Relaxed structures from a DFT study of interstitial O near the interface of SiO2 on the polar faces of GaN

They can include metastable forms and reference structures, such as a clean host or a free molecule. Learned potentials proposed many of the starting structures, and made any amorphous part.

A periodic cell (Ga79H6N75O74Si33, charge +1, net moment 1 μB), relaxed in r2SCAN:
267
Lattice="11.4786 0 0 -0.4415 11.4701 0 0.483 -0.349 25.1699" pbc="T T T"
N 2.276 8.851 0.435
N 8.434 7.204 0.518
N 4.566 11.112 0.588
N 9.353 4.185 0.688
N 6.226 4.887 0.739
N 3.198 5.738 0.702
N 0.092 6.483 0.701
N 5.388 8.015 0.673
N 1.857 0.463 0.84
N 0.983 3.473 0.833
N 10.681 9.564 0.816
N 7.694 10.355 0.833
N 10.287 1.192 0.894
N 7.167 1.929 0.885
N 4.08 2.729 0.959
Ga 1.853 7.061 1.25
Ga 10.228 7.736 1.241
Ga 4.048 9.348 1.205
Ga 3.69 0.887 1.327
Ga 11.094 4.742 1.343
Ga 7.989 5.432 1.261
Ga 7.17 8.552 1.315
Ga 0.997 10.094 1.309
Ga 6.73 0.117 1.365
Ga 8.947 2.434 1.418
Ga 2.733 4.003 1.421
Ga 4.971 6.207 1.358
Ga 0.535 1.71 1.485
Ga 5.851 3.19 1.512
Ga 9.427 10.893 1.477
N 8.023 5.496 3.248
N 1.865 7.047 3.236
N 10.217 7.776 3.232
N 4.058 9.319 3.207
N 6.715 0.126 3.328
N 3.644 0.895 3.315
N 11.112 4.725 3.303
N 4.952 6.258 3.301
N 7.153 8.538 3.267
N 0.987 10.073 3.271
N 0.549 1.684 3.407
N 8.914 2.442 3.372
N 5.832 3.195 3.427
N 2.732 3.982 3.356
N 9.382 10.849 3.402
Ga 1.879 0.382 3.941
Ga 9.341 4.243 3.944
Ga 3.183 5.772 3.931
Ga 0.086 6.523 3.88
Ga 8.469 7.262 3.914
Ga 5.378 8.05 3.905
Ga 2.314 8.816 3.908
Ga 10.704 9.542 3.922
Ga 7.596 10.318 3.944
Ga 4.508 11.083 3.935
Ga 10.251 1.176 3.997
Ga 7.154 1.904 3.989
Ga 4.048 2.684 3.982
Ga 0.966 3.481 3.977
Ga 6.279 4.999 3.967
N 1.857 0.384 5.902
N 10.243 1.17 5.946
N 7.132 1.918 5.93
N 4.038 2.697 5.94
N 0.962 3.468 5.914
N 9.333 4.248 5.899
N 6.262 5.001 5.919
N 3.193 5.76 5.884
N 0.091 6.519 5.858
N 8.46 7.273 5.879
N 5.385 8.045 5.883
N 2.313 8.825 5.878
N 10.702 9.555 5.88
N 7.587 10.322 5.902
N 4.505 11.091 5.906
Ga 6.715 0.132 6.541
Ga 3.616 0.897 6.527
Ga 0.55 1.679 6.527
Ga 8.895 2.457 6.513
Ga 5.818 3.217 6.543
Ga 2.714 3.995 6.543
Ga 11.108 4.731 6.509
Ga 1.868 7.032 6.477
Ga 10.226 7.78 6.494
Ga 7.147 8.546 6.542
Ga 4.077 9.312 6.541
Ga 0.973 10.079 6.529
Ga 9.364 10.825 6.498
Ga 8.012 5.507 6.57
Ga 4.944 6.269 6.56
N 8.874 2.46 8.445
N 1.891 7.035 8.415
N 9.368 10.82 8.448
N 6.719 0.142 8.504
N 3.606 0.905 8.49
N 0.555 1.677 8.489
N 5.801 3.225 8.5
N 2.681 4.008 8.497
N 11.1 4.713 8.461
N 7.985 5.502 8.539
N 4.944 6.265 8.538
N 10.21 7.774 8.45
N 7.153 8.553 8.515
N 4.091 9.316 8.527
N 0.962 10.085 8.519
Ga 10.217 1.176 8.972
Ga 0.116 6.517 8.968
Ga 1.855 0.408 9.142
Ga 7.124 1.947 9.119
Ga 4.014 2.73 9.06
Ga 9.329 4.222 9.11
Ga 2.3 8.791 9.071
Ga 10.66 9.534 9.099
Ga 7.617 10.34 9.134
Ga 4.509 11.132 9.094
Ga 0.934 3.46 9.165
Ga 6.228 4.977 9.234
Ga 3.172 5.768 9.175
Ga 8.459 7.272 9.17
Ga 5.421 8.023 9.184
N 0.186 6.527 10.843
N 10.183 1.189 10.851
N 3.95 2.755 10.961
N 2.323 8.817 11.04
N 7.091 1.953 11.074
N 9.319 4.215 11.055
N 3.177 5.771 11.127
N 10.661 9.476 11.119
N 7.675 10.367 11.087
N 4.499 11.152 11.099
N 1.869 0.404 11.209
N 0.864 3.429 11.198
N 8.452 7.256 11.155
N 5.436 8.055 11.217
N 6.18 4.95 11.26
Ga 4.083 9.347 11.444
Ga 8.886 2.424 11.638
Ga 11.067 4.84 11.589
Ga 10.282 7.582 11.622
Ga 0.951 10.039 11.588
Ga 9.466 10.92 11.603
Ga 6.758 0.165 11.707
Ga 3.687 1.024 11.655
Ga 0.38 1.58 11.679
Ga 5.692 3.112 11.748
Ga 1.841 7.022 11.739
Ga 2.674 3.987 11.807
Ga 7.981 5.443 11.785
Ga 4.89 6.27 11.949
Ga 7.233 8.617 11.868
O 10.635 6.059 13.041
O 11.035 0.377 13.118
O 4.956 2.084 13.243
H 2.692 3.903 13.333
H 1.633 7.157 13.273
O 8.99 2.02 13.406
O 6.674 -0.185 13.454
O 0.835 9.483 13.483
O 8.202 5.324 13.575
O 7.458 8.931 13.658
O 4.838 6.444 13.777
O 2.05 9.97 13.803
Si 9.9 0.962 14.203
Si 9.629 5.595 14.251
Si 7.178 10.361 14.372
O 8.617 11.115 14.65
Si 5.064 2.441 14.844
O 6.127 3.682 14.933
O 10.204 4.27 14.961
O 3.21 7.996 15.123
Si 4.052 6.59 15.171
O 3.799 10.593 15.228
O 2.936 5.415 15.306
O 9.679 6.843 15.289
Si 2.687 9.469 15.329
O 10.649 1.695 15.431
O 3.598 2.851 15.399
O 1.06 3.489 15.673
O 5.616 1.246 15.787
O 6.341 10.285 15.77
Si 10.965 3.216 15.92
Si 2.574 3.976 15.957
O 7.497 5.794 16.11
Si 5.029 11.146 16.138
Si 6.885 4.275 16.24
O 1.556 9.627 16.404
Si 8.621 6.933 16.498
O 4.932 6.702 16.554
O 7.999 3.225 16.749
O 8.255 8.502 16.74
O 10.523 9.903 16.923
O 5.747 4.389 17.398
O 10.455 3.349 17.467
O 2.684 4.132 17.536
Si 0.49 9.624 17.622
Si 9.049 9.65 17.582
O 4.539 10.857 17.639
O 8.108 10.952 17.802
Si 5.393 5.891 17.914
O 9.246 6.469 17.916
Si 8.943 3.179 18.082
O 0.561 8.186 18.366
O 0.934 10.832 18.606
O 6.718 6.414 18.73
O 8.758 1.807 18.896
Si 2.826 4.889 18.941
O 4.153 5.829 18.938
Si 8.114 0.345 19.13
O 8.472 4.349 19.109
Si 8.256 5.956 19.101
O 9.466 9.214 19.092
Si 5.025 -0.122 19.186
O 1.552 5.842 19.223
O 6.534 0.418 19.376
O 4.042 1.156 19.358
Si 1.065 7.32 19.653
O 2.979 3.685 19.98
Si 1.263 -0.09 20.14
O 4.152 10.051 20.083
O 1.676 1.462 20.312
Si 3.169 2.131 20.335
O 2.33 8.109 20.271
O 8.699 6.606 20.5
Si 9.529 10.1 20.461
O 8.253 11.08 20.456
O 10.788 11.098 20.605
O 11.322 7.114 20.716
Si 2.959 9.416 20.997
O 1.815 10.553 21.096
Si 9.857 7.343 21.359
O 9.582 8.927 21.549
O 3.975 2.232 21.722
O 5.348 0.047 22.329
O 3.276 8.954 22.524
Si 4.835 1.474 22.837
O 9.708 6.733 22.877
O 5.753 8.943 23.378
O 4.913 4.46 23.495
O 11.07 4.55 23.533
O 2.318 5.033 23.54
O 1.128 7.631 23.487
O 6.045 2.227 23.615
O 9.748 2.214 23.607
O 8.357 4.414 23.616
O 6.976 6.55 23.647
O 1.104 1.183 23.711
O 7.771 -0.258 23.792
O 4.274 6.899 23.785
O 8.323 8.621 23.823
Si 2.274 8.697 23.793
O 9.895 10.647 23.816
Ga 5.587 10.677 23.767
Ga 0.748 5.883 23.909
Si 8.528 7.037 23.949
O 1.595 10.184 23.873
O 3.688 1.002 23.955
Si 9.778 3.755 24.032
Ga 6.598 4.008 23.963
Ga 10.837 0.889 24.087
Si 3.766 5.374 24.072
Si 5.732 7.547 24.069
Si 2.286 0.265 24.248
Si 8.429 10.159 24.232
H 7.613 1.553 25.029
H 1.475 3.071 24.979
H 11.111 9.338 24.969
H 4.652 2.415 25.115

A periodic cell (Ga79H6N75O74Si33, charge +1, net moment 1 μB), relaxed in r2SCAN:
267
Lattice="11.4786 0 0 -0.4415 11.4701 0 0.483 -0.349 25.1699" pbc="T T T"
N 2.301 8.877 0.434
N 8.456 7.231 0.534
N 4.596 11.142 0.589
N 9.38 4.211 0.692
N 6.251 4.915 0.735
N 3.223 5.765 0.707
N 0.114 6.509 0.708
N 5.413 8.046 0.678
N 1.891 0.494 0.842
N 1.011 3.502 0.836
N 10.711 9.594 0.82
N 7.723 10.386 0.843
N 10.318 1.216 0.894
N 7.198 1.957 0.881
N 4.112 2.757 0.955
Ga 1.878 7.09 1.249
Ga 10.255 7.767 1.248
Ga 4.074 9.379 1.203
Ga 3.723 0.917 1.33
Ga 11.12 4.769 1.348
Ga 8.015 5.457 1.266
Ga 7.196 8.583 1.325
Ga 1.029 10.123 1.31
Ga 6.759 0.148 1.367
Ga 8.978 2.46 1.418
Ga 2.764 4.03 1.421
Ga 5 6.236 1.357
Ga 0.565 1.739 1.484
Ga 5.884 3.22 1.508
Ga 9.458 10.921 1.484
N 1.901 7.086 3.234
N 10.254 7.815 3.239
N 4.095 9.355 3.206
N 6.757 0.161 3.331
N 3.684 0.93 3.317
N 11.148 4.762 3.309
N 8.063 5.531 3.252
N 4.992 6.295 3.301
N 7.192 8.575 3.276
N 1.024 10.11 3.274
N 0.586 1.72 3.408
N 8.955 2.476 3.373
N 5.876 3.231 3.424
N 2.77 4.019 3.357
N 9.421 10.884 3.409
Ga 1.916 0.42 3.942
Ga 9.378 4.276 3.949
Ga 3.221 5.814 3.925
Ga 0.125 6.562 3.882
Ga 8.509 7.297 3.921
Ga 5.416 8.088 3.906
Ga 2.353 8.854 3.908
Ga 10.744 9.579 3.93
Ga 4.55 11.117 3.935
Ga 10.29 1.212 4.002
Ga 7.197 1.94 3.992
Ga 4.092 2.722 3.973
Ga 1.004 3.518 3.977
Ga 6.32 5.036 3.965
Ga 7.638 10.355 3.952
N 1.902 0.43 5.905
N 7.187 1.959 5.933
N 4.095 2.744 5.927
N 1.007 3.515 5.915
N 9.378 4.284 5.905
N 6.314 5.045 5.917
N 3.24 5.815 5.877
N 0.139 6.569 5.859
N 8.509 7.314 5.888
N 5.434 8.092 5.884
N 2.361 8.87 5.877
N 10.751 9.601 5.89
N 7.641 10.363 5.911
N 4.558 11.13 5.903
N 10.291 1.21 5.952
Ga 6.767 0.172 6.544
Ga 3.672 0.944 6.505
Ga 0.594 1.725 6.527
Ga 8.948 2.494 6.529
Ga 5.875 3.26 6.537
Ga 2.771 4.045 6.515
Ga 11.151 4.785 6.503
Ga 1.915 7.082 6.483
Ga 10.275 7.827 6.504
Ga 7.197 8.588 6.55
Ga 4.123 9.353 6.546
Ga 1.025 10.122 6.533
Ga 9.415 10.87 6.516
Ga 8.062 5.548 6.578
Ga 4.997 6.316 6.552
N 1.943 7.094 8.425
N 6.779 0.184 8.503
N 3.678 0.964 8.457
N 0.606 1.741 8.501
N 8.938 2.493 8.469
N 5.873 3.274 8.493
N 2.755 4.072 8.46
N 11.144 4.784 8.453
N 5.011 6.319 8.524
N 10.267 7.833 8.46
N 7.21 8.598 8.523
N 4.141 9.36 8.534
N 1.027 10.139 8.526
N 9.43 10.871 8.472
N 8.049 5.544 8.552
Ga 10.274 1.215 9.015
Ga 4.079 2.786 9.031
Ga 0.17 6.58 8.988
Ga 1.939 0.469 9.096
Ga 7.18 1.984 9.127
Ga 1.008 3.558 9.098
Ga 9.388 4.258 9.127
Ga 2.356 8.844 9.106
Ga 10.727 9.587 9.122
Ga 4.564 11.183 9.085
Ga 6.283 5.03 9.23
Ga 3.241 5.827 9.155
Ga 8.52 7.32 9.177
Ga 5.477 8.07 9.191
Ga 7.673 10.383 9.151
N 10.285 1.223 10.929
N 4.023 2.828 10.921
N 0.243 6.591 10.867
N 7.15 1.982 11.086
N 0.96 3.566 11.119
N 9.384 4.23 11.076
N 3.257 5.84 11.087
N 2.379 8.885 11.103
N 10.759 9.526 11.134
N 7.734 10.407 11.095
N 4.545 11.215 11.059
N 1.959 0.519 11.151
N 8.523 7.301 11.164
N 5.493 8.101 11.226
N 6.236 5.006 11.26
Ga 0.53 1.748 11.426
Ga 4.163 9.416 11.461
Ga 11.121 4.908 11.596
Ga 10.349 7.65 11.633
Ga 1.024 10.164 11.578
Ga 6.804 0.19 11.724
Ga 3.785 1.112 11.682
Ga 8.945 2.441 11.7
Ga 5.755 3.163 11.709
Ga 9.511 10.923 11.69
Ga 2.767 4.072 11.764
Ga 8.043 5.483 11.775
Ga 1.916 7.058 11.768
Ga 7.287 8.656 11.876
Ga 4.937 6.324 11.967
O 10.666 6.046 13.079
O 4.912 2.019 13.176
O 10.702 -0.026 13.303
H 2.761 3.943 13.285
H 1.8 6.964 13.292
O 8.852 1.87 13.419
O 6.068 11.089 13.398
O 1.335 10.462 13.473
O 8.211 5.299 13.562
O 7.504 8.901 13.676
O 4.775 6.472 13.802
O 1.393 9.248 14.03
Si 9.694 0.799 14.296
Si 9.638 5.537 14.255
Si 7.001 10.254 14.423
Si 4.978 2.324 14.798
O 6.056 3.549 14.927
O 10.164 4.17 14.926
O 8.256 11.16 14.944
O 3.493 10.471 15.079
Si 4.006 6.495 15.218
O 3.511 2.726 15.344
O 2.92 5.286 15.297
O 9.655 6.739 15.342
O 3.112 7.857 15.341
O 10.563 1.588 15.413
Si 2.472 9.287 15.404
O 5.469 1.061 15.673
O 0.996 3.38 15.654
O 6.008 10.03 15.702
Si 10.898 3.099 15.895
Si 2.512 3.857 15.938
Si 4.744 10.979 16.024
O 7.45 5.652 16.108
Si 6.825 4.14 16.236
Si 8.553 6.806 16.513
O 4.908 6.542 16.587
O 1.498 9.592 16.588
O 7.943 3.085 16.718
O 8.142 8.367 16.739
O 10.403 9.79 16.886
O 10.39 3.23 17.446
O 5.703 4.231 17.41
O 2.632 3.999 17.519
Si 8.924 9.546 17.546
O 4.243 10.776 17.54
Si 0.327 9.577 17.693
O 7.935 10.809 17.749
Si 5.336 5.724 17.948
O 9.171 6.362 17.94
Si 8.879 3.039 18.057
O 0.431 8.147 18.444
O 0.67 10.83 18.656
O 6.654 6.248 18.774
O 8.656 1.658 18.852
Si 2.718 4.774 18.922
O 4.085 5.656 18.959
Si 4.828 -0.184 19.081
Si 7.945 0.22 19.058
O 8.424 4.204 19.096
O 1.459 5.766 19.141
Si 8.202 5.811 19.123
O 9.379 9.169 19.065
O 6.355 0.324 19.223
O 3.872 1.108 19.298
Si 0.995 7.226 19.658
O 2.759 3.584 19.986
O 3.977 10.026 20.035
Si 1.076 -0.18 20.218
O 2.306 7.952 20.263
Si 3.054 2.049 20.352
Si 9.37 10.032 20.449
O 8.045 10.951 20.403
O 1.591 1.329 20.472
O 8.667 6.452 20.521
O 10.586 11.073 20.686
O 11.281 7.02 20.753
Si 2.844 9.313 20.963
O 1.591 10.327 21.077
Si 9.8 7.256 21.356
O 9.455 8.831 21.505
O 3.981 2.204 21.661
O 5.352 0.047 22.321
O 3.251 8.917 22.486
Si 4.848 1.488 22.804
O 9.695 6.716 22.9
O 5.751 8.967 23.38
O 4.919 4.469 23.502
O 11.091 4.563 23.535
O 2.331 5.071 23.546
O 1.109 7.668 23.517
O 6.065 2.247 23.566
O 9.77 2.228 23.616
O 8.371 4.417 23.62
O 1.126 1.203 23.717
O 6.987 6.568 23.66
O 7.797 -0.24 23.792
O 4.295 6.919 23.792
O 8.331 8.641 23.844
Si 2.283 8.714 23.791
Ga 5.61 10.704 23.761
O 9.92 10.655 23.816
O 3.707 1.052 23.944
Ga 0.755 5.91 23.913
O 1.651 10.22 23.871
Si 9.798 3.771 24.035
Ga 6.611 4.021 23.953
Si 8.535 7.057 23.972
Ga 10.861 0.9 24.085
Si 3.782 5.398 24.078
Si 5.749 7.574 24.075
Si 8.453 10.18 24.242
Si 2.318 0.299 24.252
H 7.651 1.578 25.025
H 1.5 3.103 24.981
H 11.138 9.363 24.973
H 4.675 2.437 25.11

A periodic cell (Ga79H6N75O74Si33, charge +1, net moment 1 μB), relaxed in r2SCAN:
267
Lattice="11.4786 0 0 -0.4415 11.4701 0 0.483 -0.349 25.1699" pbc="T T T"
N 2.284 8.841 0.433
N 8.443 7.196 0.506
N 4.572 11.106 0.595
N 9.364 4.176 0.697
N 6.232 4.873 0.742
N 3.205 5.724 0.713
N 0.102 6.473 0.712
N 5.394 8.003 0.683
N 1.873 0.456 0.834
N 0.993 3.461 0.844
N 10.693 9.555 0.819
N 7.701 10.344 0.835
N 10.297 1.182 0.904
N 7.179 1.917 0.893
N 4.092 2.714 0.962
Ga 10.237 7.727 1.247
Ga 4.055 9.339 1.209
Ga 3.7 0.875 1.345
Ga 7.997 5.425 1.262
Ga 1.863 7.053 1.26
Ga 7.18 8.539 1.319
Ga 1.011 10.085 1.31
Ga 6.739 0.104 1.374
Ga 8.958 2.424 1.43
Ga 2.745 3.987 1.432
Ga 11.105 4.731 1.356
Ga 4.98 6.193 1.366
Ga 0.548 1.695 1.493
Ga 5.862 3.177 1.519
Ga 9.435 10.88 1.482
N 1.88 7.031 3.247
N 10.233 7.761 3.239
N 4.072 9.303 3.214
N 6.732 0.106 3.338
N 3.659 0.877 3.328
N 11.129 4.71 3.317
N 8.04 5.482 3.255
N 4.966 6.241 3.31
N 7.171 8.521 3.274
N 1.004 10.057 3.275
N 0.566 1.665 3.417
N 8.932 2.425 3.385
N 5.848 3.177 3.436
N 2.748 3.964 3.368
N 9.399 10.831 3.408
Ga 3.197 5.756 3.944
Ga 0.102 6.508 3.897
Ga 8.489 7.247 3.928
Ga 5.394 8.034 3.912
Ga 2.33 8.8 3.92
Ga 10.723 9.526 3.933
Ga 4.525 11.063 3.948
Ga 1.894 0.362 3.957
Ga 10.269 1.155 4.011
Ga 7.172 1.885 3.999
Ga 4.064 2.665 3.995
Ga 0.981 3.462 3.992
Ga 9.357 4.226 3.955
Ga 6.296 4.983 3.973
Ga 7.617 10.3 3.957
N 1.878 0.36 5.918
N 7.157 1.894 5.941
N 0.981 3.444 5.931
N 9.356 4.224 5.911
N 6.285 4.981 5.928
N 3.21 5.739 5.899
N 0.111 6.499 5.877
N 8.489 7.255 5.897
N 5.407 8.025 5.89
N 2.333 8.802 5.89
N 10.73 9.534 5.89
N 7.619 10.3 5.917
N 4.527 11.065 5.919
N 10.268 1.141 5.962
N 4.058 2.672 5.955
Ga 6.739 0.103 6.55
Ga 3.636 0.868 6.545
Ga 0.574 1.652 6.549
Ga 8.924 2.431 6.524
Ga 5.841 3.194 6.544
Ga 11.13 4.711 6.527
Ga 1.888 7.014 6.503
Ga 10.256 7.769 6.524
Ga 9.398 10.796 6.529
Ga 2.734 3.972 6.555
Ga 8.037 5.486 6.579
Ga 4.964 6.25 6.566
Ga 7.168 8.524 6.555
Ga 4.095 9.284 6.56
Ga 0.998 10.054 6.556
N 1.912 7.013 8.442
N 6.75 0.103 8.511
N 3.631 0.868 8.51
N 0.585 1.647 8.514
N 8.91 2.427 8.456
N 5.829 3.197 8.502
N 2.705 3.978 8.517
N 11.125 4.687 8.484
N 8.016 5.479 8.549
N 4.965 6.243 8.543
N 10.254 7.77 8.485
N 7.176 8.527 8.527
N 4.113 9.276 8.545
N 1 10.057 8.54
N 9.421 10.781 8.486
Ga 10.249 1.143 9.003
Ga 0.141 6.492 9.006
Ga 7.156 1.91 9.106
Ga 4.042 2.693 9.053
Ga 9.352 4.191 9.123
Ga 2.321 8.768 9.134
Ga 7.66 10.31 9.15
Ga 4.539 11.086 9.104
Ga 1.877 0.365 9.188
Ga 0.955 3.429 9.175
Ga 6.248 4.957 9.222
Ga 3.195 5.746 9.182
Ga 8.5 7.26 9.169
Ga 5.447 7.995 9.207
Ga 10.732 9.517 9.191
N 10.22 1.153 10.886
N 0.204 6.486 10.88
N 7.127 1.91 11.049
N 3.991 2.707 10.969
N 9.332 4.178 11.074
N 3.2 5.732 11.139
N 8.505 7.25 11.137
N 2.358 8.769 11.089
N 7.727 10.335 11.099
N 4.532 11.097 11.104
N 1.894 0.376 11.232
N 6.193 4.927 11.24
N 0.882 3.397 11.261
N 5.476 8.008 11.256
N 10.783 9.466 11.257
Ga 4.114 9.292 11.503
Ga 3.706 0.959 11.627
Ga 8.907 2.38 11.646
Ga 11.071 4.816 11.623
Ga 6.793 0.125 11.695
Ga 0.41 1.529 11.718
Ga 5.751 3.086 11.703
Ga 2.706 3.949 11.745
Ga 7.995 5.443 11.728
Ga 10.329 7.579 11.652
Ga 9.518 10.879 11.667
Ga 1.862 6.987 11.794
Ga 7.281 8.586 11.873
Ga 1.09 10.018 11.896
Ga 4.906 6.229 11.98
O 10.603 5.979 13.087
O 10.968 0.353 13.192
O 5.087 2.05 13.201
H 1.625 7.021 13.303
O 8.903 1.973 13.421
O 6.237 11.232 13.437
O 8.067 5.504 13.526
O 1.578 9.996 13.638
O 7.534 8.911 13.657
O 4.664 6.254 13.817
H 2.995 3.663 13.865
Si 9.492 5.636 14.237
Si 9.826 0.951 14.255
Si 7.142 10.304 14.392
O 3.407 8.355 14.704
Si 5.314 2.273 14.789
O 8.524 11.135 14.775
O 6.178 3.634 14.907
O 3.263 3.724 14.893
Si 2.471 9.674 14.92
O 9.812 4.248 14.995
Si 3.905 6.873 15.098
O 3.579 10.86 15.077
O 9.64 6.862 15.289
O 10.589 1.77 15.442
O 3.739 2.445 15.424
O 2.496 6.016 15.407
O 0.735 3.878 15.679
O 6.153 10.095 15.677
O 5.795 1.12 15.787
Si 10.698 3.309 15.949
Si 2.141 4.563 15.956
Si 4.883 11.037 16.032
O 7.404 5.878 16.064
Si 6.791 4.365 16.224
O 1.599 9.503 16.262
O 4.751 6.901 16.514
Si 8.561 6.984 16.477
O 8.247 8.563 16.699
O 7.822 3.306 16.855
O 10.568 9.898 16.868
O 5.558 4.55 17.257
O 2.615 4.282 17.422
O 10.275 3.407 17.515
Si 0.567 9.571 17.492
Si 9.092 9.691 17.525
O 4.401 10.752 17.538
O 8.186 11.023 17.735
Si 5.262 6.045 17.828
O 9.139 6.478 17.9
Si 8.774 3.245 18.17
O 0.567 8.136 18.273
O 1.024 10.758 18.514
O 6.604 6.509 18.656
O 8.601 1.857 18.948
Si 2.788 4.919 18.91
O 4.059 5.923 18.896
O 9.448 9.215 19.037
Si 4.975 -0.23 19.079
Si 8.084 0.331 19.075
Si 8.123 6.038 19.095
O 6.5 0.253 19.244
O 8.318 4.426 19.188
O 1.475 5.79 19.245
O 4.066 1.098 19.279
Si 0.996 7.301 19.604
O 3.035 3.631 19.813
Si 1.287 -0.126 20.029
O 4.105 9.979 20.026
O 1.703 1.43 20.2
Si 3.2 2.085 20.239
O 2.252 8.069 20.259
Si 9.528 10.118 20.392
O 8.245 11.091 20.403
O 8.565 6.724 20.475
O 10.792 11.115 20.456
O 11.222 7.11 20.628
Si 2.913 9.372 20.961
O 1.786 10.529 21.053
Si 9.787 7.383 21.318
O 9.586 8.978 21.516
O 3.984 2.21 21.64
O 5.327 0.026 22.322
O 3.255 8.912 22.483
Si 4.826 1.472 22.795
O 9.665 6.739 22.823
O 5.728 8.943 23.4
O 4.909 4.447 23.501
O 11.055 4.571 23.535
O 2.318 5.027 23.548
O 1.115 7.631 23.495
O 6.046 2.22 23.566
O 9.758 2.214 23.612
O 8.356 4.41 23.628
O 6.965 6.546 23.647
O 1.101 1.175 23.716
O 7.771 -0.263 23.794
O 4.269 6.89 23.795
O 8.316 8.619 23.812
Si 2.279 8.686 23.781
O 9.897 10.642 23.822
Ga 5.584 10.684 23.767
O 3.675 1.041 23.925
Ga 0.753 5.882 23.921
Si 8.52 7.032 23.935
O 1.632 10.187 23.86
Si 9.78 3.754 24.04
Ga 6.596 3.99 23.96
Ga 10.838 0.882 24.098
Si 3.766 5.363 24.084
Si 5.726 7.542 24.08
Si 2.297 0.269 24.241
Si 8.429 10.153 24.232
H 7.632 1.538 25.036
H 1.486 3.059 24.99
H 11.12 9.326 24.972
H 4.651 2.39 25.117
